{"compound": "monoclinic strontium metatantalate", "space_group": "C2/m", "experiment": "SrTa2O6 (orthorhombic, Pnma): band gap 4.4 eV", "method": "DFT-r2SCAN", "calculated band gap E_g [eV]": 4.70}